DFT results

Calculations on TiGe2O6 [C222] with rigid-ion Morse (force field) (remark: without LO-TO splitting) yield a highest-frequency Γ mode without LO–TO splitting of 1038 1/cm.

Calculations on Sr2TiPbO6 [Fm-3m] with WC (remark: without LO-TO splitting) yield a highest-frequency Γ mode without LO–TO splitting of 803 1/cm.